Computed values

Compound  Space group  Case  Functional  Remark  Surface energy [J/m^2]  measured
Sr2TiO3F2  P4/nmm  (100) surface, 3.8 Å film  GGA-PBEsol  -  0.54  -
full-Heusler Ni2SnTi  -  (110) face, 6.4 Å slab  SevenNet-l3i5 (machine-learned potential)  -  1.20  -
Au4Cu  I4/mmm  (110) face, 8.1 Å slab  rev-vdW-DF2  doubtful: it includes the strain energy of another functional's geometry  1.30  Cu0.2Au0.8 (alloy): mean surface energy = 1.14 J/m² (1123 K)
InSe3Y4  I4/mmm  (100) face, 14.5 Å slab  PET-OMat-S (machine-learned potential)  -  0.46  -
ScTeSe  Cmcm  (010) surface, 21.7 Å film  DFT-LDA  doubtful: it includes the strain energy of another functional's geometry  0.69  -
Fe3Mn  P63/mmc  (0001) face, 5.8 Å slab  TM  doubtful: it includes the strain energy of another functional's geometry  2.40  -
PdPt3W2  Pmm2  (110) face, 9.0 Å slab  mBEEF  doubtful: it includes the strain energy of another functional's geometry  2.12  -
Mg2Pd3Sn  P-3m1  (10-10) face, 11.7 Å slab  r²SCAN  -  1.18  -
GaLaPd2  P63/mmc  (10-10) face, 11.4 Å slab  MACE-MPA-0 (machine-learned potential)  -  1.23  -
V2Zr  P63/mmc  (10-10) face, 4.5 Å slab  r²SCAN  -  2.01  -
D4-ordered silver antimony telluride  -  (110) face, 12.0 Å slab  GGA-PBEsol  -  0.38  -
Au4PtSc5  P4/mmm  (110) face, 4.7 Å slab  r²SCAN+SOC  doubtful: it includes the strain energy of another functional's geometry  1.22  -
BeCu2I4  I-42m  (101) face, 10.5 Å slab  WC  doubtful: it includes the strain energy of another functional's geometry  0.11  -
GeHgRb2Se4  I-42m  (001) face, 13.8 Å slab  DFT-LDA  doubtful: it includes the strain energy of another functional's geometry  0.69  -
NbW2  Cmmm  (010) surface, 13.5 Å film  r²SCAN+SOC  doubtful: it includes the strain energy of another functional's geometry  2.98  -
AuGe2LaPd  P4/nmm  (100) face, 6.6 Å slab  HSE12  doubtful: it includes the strain energy of another functional's geometry  1.21  -